Calculated properties

1. Ga2PtSr3 [#62]: r2SCAN plasma frequency 2.26 eV, rms Fermi velocity 2.76 ×10⁵ m/s, resistivity times mean free path 29.1 ×10⁻¹⁶ Ω m², lowest plasma frequency 1.29 eV, highest plasma frequency 3.41 eV, resistivity times mean free path along best axis 13.8 ×10⁻¹⁶ Ω m²